Simulation summary

tetragonal TiVO4 in I4_1md by r²SCAN+U shifted to the HSE06 gap => calculated excess of the optical onset over the energy gap 0.16 eV, E_onset (direct absorption, α = 10/μm) 3.68 eV, direct-transition absorption coefficient α(589 nm) 0.00 per μm, ideal solar cell efficiency for a 0.5 μm thick absorber with direct absorption only 14.1 %
calcium-ferrite-type CaCr2O4 by r²SCAN+U => electric field gradient V_zz at Ca 1.43 ×10²¹ V/m², Ca quadrupolar asymmetry parameter η_Q 0.95, magnitude of the Ca quadrupole coupling constant 1.41 MHz, maximum calcium nuclear quadrupole resonance (NQR) frequency 0.273 MHz
tetragonal Mo5B2P in I4/mcm by r2SCAN meta-GGA => plasma energy ħω_p 4.90 eV, rms Fermi velocity ⟨v_F²⟩^(1/2) 4.30 ×10⁵ m/s, product of resistivity and mean free path 9.43 ×10⁻¹⁶ Ω m², minimum plasma frequency 4.85 eV, maximum Drude plasma frequency 5.01 eV, figure of merit ρλ along the optimal transport axis 8.72 ×10⁻¹⁶ Ω m²
orthorhombic Y6RhS4 in Cmcm by r2SCAN meta-GGA => mean Bader atomic volume of yttrium 17.1 Å³, mean Bader atomic volume of rhodium 39.6 Å³, mean Bader atomic volume of sulfur 26.9 Å³
tetragonal Sr4LaZn5 in P4/mmm by r2SCAN meta-GGA => calculated band gap 0.00 eV
tetragonal Mg4In15Ga in P4/mmm by r2SCAN meta-GGA => formation energy from the elements -0.04 eV/atom
monoclinic PtSnS4 in P2/m by r²SCAN+rVV10 => occupied S 3p band center relative to the valence band maximum -2.88 eV
tetragonal ScZr3Sn2 in P-4m2 by r2SCAN meta-GGA => incompressibility 98 GPa